DFT results

trigonal VWS4 (#164)
functional: r2SCAN+D3(BJ)
average DOS within approximately ±0.4 eV of the Fermi level: 0.158 states/eV per atom
spin polarisation near the Fermi level: -53.04 %
largest atomic spin magnetic moment: 0.951 μ_B

CoSeS (P213), O substituting for S, 1 in 8
functional: DFT (PBEsol)
average DOS within approximately ±0.4 eV of the Fermi level: 0.710 states/eV per atom